First-principles data

[r²SCAN on r²SCAN+rVV10 geometries] α-cristobalite SiO2(101) surface with 4.9 single silanol groups per nm², Ti atom (in C3H11HfO6Ti; bonded to 4 O) of the adsorbed product of the step Hf-O-H* + Ti(OMe)4 → Hf-O-Ti(OMe)3* + MeOH (earlier: HfCl4 binds at O-H and loses Cl as HCl, then H2O replaces the grafted group's Cl with OH, releasing HCl (three times)), at a coverage of 0.61/nm² (remark: the product may have lower forms): Bader charge on Ti in the ground state = 2.22 e, final-state partial charge on Ti from Bader analysis, including the charge of the core hole = 2.02 e, gain in QTAIM electron population of the adsorbate due to the core hole (exaggerates the charge transfer) = 0.12
[detailed balance with unit sticking on r²SCAN+rVV10//rev-vdW-DF2] SiH3I adsorbed on Ni-terminated δ-Ni2Si(100) (axes b < a < c) (remark: the same calculation in rev-vdW-DF2 missed its lab check on binding energies): log10 of the desorption rate constant in s⁻¹ at 200 °C = -10.8, log10 of the desorption rate constant in s⁻¹ at 300 °C = -6.0, log10 of the desorption rate constant in s⁻¹ at 400 °C = -2.7
[r²SCAN-D4//ωB97X-D3(BJ)] gas-phase dissociative electron attachment e⁻ + ZrCl3(OPh) → ZrCl3 + OPh⁻ (remark: not checked against measurements): minimum energy thermochemically required for the reaction at 0 K = 1.94 eV
[ωB97M-V//r²SCAN+rVV10] H-terminated 4H-SiC(000-1) with bilayer steps, reaction SiH3(g) + H* → SiH4(g) (abstraction by a radical) at a surface Si atom at a step's edge, lateral cell area of 2.62 nm² (remark: not checked against measurements): adsorption energy before reaction (negative if bound) = -0.24 eV, reaction energy from separated reactants to separated products = -0.03 eV, energy change from separated reactants to products still adsorbed on the surface = -0.26 eV, energy of desorption of the gaseous product = 0.23 eV
[ωB97M-V//ωB97X-D3(BJ)] gaseous Ti(NMe2), name: (dimethylamido)titanium: Ti 4s contribution to the orbital occupied by the extra electron at the optimized anion geometry = 77 %, Ti 3d contribution to the orbital occupied by the extra electron at the optimized anion geometry = 5 %, portion of the geometry-optimised anion's extra-electron orbital falling outside the shells occupied in the free atoms = 17 %, excess-electron orbital RMS radius (optimised anion) = 2.7 Å
[ωB97M-V//PBE0-D3(BJ)] gas-phase reaction In(iPr)Cl2 → InHCl2 + propene (remark: not checked against measurements): one-step activation enthalpy at 298 K = 203.9 kJ/mol, ΔG‡ (298 K, 1 bar), one step = 206 kJ/mol, ΔG‡ (500 K, 1 bar), one step = 208 kJ/mol, ΔG‡ (700 K, 1 bar), one step = 208 kJ/mol
[DFT-r2SCAN] Cl substituting for Si at the Σ9 (221)[1-10] symmetric tilt grain boundary in fluorite CoSi2, solute concentration per unit boundary area: 0.79 nm⁻² (remark: not checked against measurements): lowest segregation energy relative to the same kind of site in bulk CoSi2 (negative if bound) = -1.11 eV
[PBE0-D3(BJ)//ωB97X-D3(BJ)] gaseous IrHF⁺, triplet, cation of: fluorohydridoiridium (remark: the singlet is spin-contaminated, so the true gap is probably about twice this): relative electronic energy of the singlet (triplet = 0) = 0.32 eV
[ωB97X-D3(BJ)] gaseous CHF3: molecular dipole moment = 1.66 D
[DFT-PBEsol] wurtzite AlN with 4.17% of the anions replaced by As, single-domain configuration, supercell of Al48N46As2, σij = 0 for all components (remark: not checked against measurements): C11 = 354 GPa, C12 = 132 GPa, C13 = 99 GPa, C33 = 348 GPa, C44 = 103 GPa
[rev-vdW-DF2] HF* → F* + H* on CO-precovered Ru(0001) (3.9 CO/nm²), lateral cell area: 1.02 nm²: breaking F-H bond distance at the TS = 1.33 Å, modulus of the imaginary harmonic frequency of the transition structure on a rigid slab = 755 cm⁻¹, q_ads(TS), net Bader charge = -0.37 e, ZPE correction to Ea,fwd = -0.18 eV
[rev-vdW-DF2//r²SCAN+rVV10] Si(100)-(2×1), with one H on each dimer atom, tricarbonyl(1,3-cyclohexadiene)ruthenium adsorbed, 1.18 nm² cell (remark: not checked against measurements): adsorption energy for molecular (undissociated) adsorption, negative if favorable = -0.46 eV